Simulation summary

When cubic antiperovskite Ca3GeO in Pm-3m is calculated with MACE-MPA-0+D3(BJ) (machine-learned potential), the polycrystalline longitudinal sound velocity is 6.141 km/s, the transverse acoustic velocity vT in polycrystalline form is 3.818 km/s and the Debye characteristic temperature from elastic data is 453.7 K.
When BeSe4Zn3 in P-43m, #215 is calculated with PBEsol, the polycrystalline longitudinal sound velocity is 4.665 km/s, the transverse acoustic velocity vT in polycrystalline form is 2.533 km/s and the Debye characteristic temperature from elastic data is 305.6 K.
We ran PBEsol on PSSb2Sc4 in Cmmm, #65 and found that its polycrystalline longitudinal sound velocity is 5.581 km/s, its transverse acoustic velocity vT in polycrystalline form is 3.204 km/s and its Debye characteristic temperature from elastic data is 382.2 K.
We ran HSE06 on Sn3SiGe2N8 in Cm and found that its polycrystalline longitudinal sound velocity is 7.720 km/s, its transverse acoustic velocity vT in polycrystalline form is 4.460 km/s and its Debye characteristic temperature from elastic data is 659.9 K.